First-principles data

crystal; space group; system; functional; remark; result
Sc₂Zn₃Al(10-10) slab; P6₃/mmc; film thickness 9.1 Å; DFT (r2SCAN); -; work function Φ 3.5 eV
KTlI₂; C2/m; -; DFT (PBEsol); doubtful: it relaxed to a cell whose proportions differ from the given one's by over 8%; mean atomic volume 42 Å³ per atom
Hf₅In₃(110) slab; P4/mmm; film thickness 4.3 Å; MACE-MPA-0 (machine-learned potential); -; surface energy per unit area 1.3 J/m2
ζ-Fe2N-type ditungsten carbide; -; Si-for-C substitution (Si(C)), on 1 of 8 sublattice sites; hybrid DFT (HSE06); -; substitution energy E_sub 3.8 eV
Ir₄Zn₃Si; I4/mmm; neutral O interstitial (Oᵢ), calculated in a cell of 32 atoms; hybrid DFT (HSE06); -; density of states within about 0.4 eV of the Fermi energy 0.207 states/eV per atom
strontium peroxide(100) slab; Cmcm; film thickness 12.9 Å; DFT-LDA; -; electron affinity (EA) 1.9 eV
ScCr6Ge6; P6/mmm; (10-11) surface, 11.5 Å film; SevenNet-l3i5 (machine-learned potential); -; surface energy per unit area 1.6 J/m2
LiBaGaP₂; C2/m; -; HISS+SOC; -; theoretical bandgap 1.4 eV
Cu₃BiSe₄; I-42m; Zr-for-Bi substitution (Zr(Bi)), on 1 of 4 sublattice sites; DFT (PBEsol); -; substitution energy E_sub -2.3 eV
Mg2AgF5; Cmcm; neutral F vacancy (site 3 of 3), 48-atom cell, from the pure elements; SevenNet-l3i5 (machine-learned potential); -; defect formation enthalpy ΔH_f 4.0 eV
Co2AsTe2; P63/mmc; sheet, 3 layers; PBEsol+DMFT; -; theoretical bandgap 0.0 eV
Au8AgIn2; Immm; (001) surface, 11.8 Å film; DFT (PBEsol); -; density of states within about 0.2 eV of the Fermi energy 0.361 states/eV per atom
ordered LiBa₀.₅Sr₀.₅Sb(11-20) slab; P-3m1; film thickness 7.2 Å; HISS; -; electron affinity (EA) 2.5 eV
RbFeS₂; Immm; Ni-for-Fe substitution (Ni(Fe)), on 1 of 8 sublattice sites; DFT-LDA; doubtful: it includes the strain energy of another functional's geometry; substitution energy E_sub 1.1 eV
wurtz-stannite Cu₂HgSiSe₄; -; Sb-for-Hg substitution (Sb(Hg)), on 1 of 4 sublattice sites; DFT (r2SCAN); -; "cell length a 8.262 Å; b-axis lattice constant 6.694 Å; lattice constant c 6.590 Å; ⟨d_NN⟩ (dopant site, 4-fold coordination) 2.855 Å; volumetric strain based on volume per atom 1.111 %"
Nb6PtAl; Pm-3; Si substituting for Al, 1 in 4; PET-MAD-S 1.6 (machine-learned potential); -; substitution energy E_sub -0.7 eV
magnesium orthosilicate(010) slab; Fddd; film thickness 4.7 Å; hybrid DFT (HSE06); -; surface energy per unit area 0.7 J/m2
GeBi2Te4; R-3m; Ta substituting for Ge, 1 in 4; DFT-LDA; doubtful: it includes the strain energy of another functional's geometry; substitution energy E_sub 1.7 eV
Sc₆Zr₃SO₂; C2/m; -; DFT (r2SCAN); -; mean atomic volume 19 Å³ per atom
vanadium ditelluride; P-6m2; Sb-for-Te substitution (Sb(Te)) (site 1 of 4), 4.17% Sb substitution; rVV10; -; "cell length a 3.681 Å; lattice constant c 27.04 Å; ⟨d_NN⟩ (dopant site, 3-fold coordination) 2.810 Å; volumetric strain based on volume per atom 0.113 %"
Fe₂Co₂Ni(100) slab; I4mm; film thickness 6.1 Å; hybrid DFT (HSE06); doubtful: it includes the strain energy of another functional's geometry; surface energy per unit area 2.1 J/m2
Rb₂NaRhF₆(110) slab; Fm-3m; film thickness 6.0 Å; DFT (PBEsol); -; E_vac − E_VBM 4.8 eV
La₃Ni₂IrZn₃; P-6; -; DFT (PBEsol); -; E_form -0.4 eV atom⁻¹
Cd3HgS4; Amm2; -; Stillinger-Weber (force field); -; "Voigt–Reuss–Hill shear modulus 36.85 GPa; Young's modulus (Voigt–Reuss–Hill average) 92.48 GPa; Poisson's ratio (Hill) 0.255; longitudinal sound speed in the polycrystalline material 4.492 km s⁻¹; shear sound speed (polycrystalline) 2.577 km s⁻¹; Debye temperature (elastic) 291.8 K"
ZrTa₃Nb₄; P4/mmm; neutral vacant Zr site (Va(Zr)), 32-atom host supercell, chemical potentials taken from the elemental phases; DFT (PBEsol); -; defect formation enthalpy ΔH_f 2.1 eV
IrRh₂Zn; I-4m2; -; optPBE-vdW; -; density of states within about 0.4 eV of the Fermi energy 0.808 states/eV per atom
CoCu₃Al₄(110) slab; P4/mmm; film thickness 10.3 Å; WC; doubtful; work function Φ 4.5 eV
Ba2Sr6Au; Fm-3m; (111) surface, 7.0 Å film; DFT (r2SCAN); -; theoretical bandgap 0.0 eV
LaCu₂F₆(110) slab; C2/m; film thickness 3.7 Å; PET-OMat-S (machine-learned potential); -; surface energy per unit area 0.3 J/m2
Ti2TaNbC2; P3m1; -; r2SCAN+SOC; -; density of states within about 0.4 eV of the Fermi energy 0.664 states/eV per atom
ordered Na₀.₅Li₀.₅H₃Si₂O₆; Cc; -; DFT (r2SCAN); -; mean atomic volume 10 Å³ per atom
Pd12InSb3; P4/mmm; Cd substituting for Sb (site 1 of 2), 1 in 6; DFT (r2SCAN); -; density of states within about 0.4 eV of the Fermi energy 0.317 states/eV per atom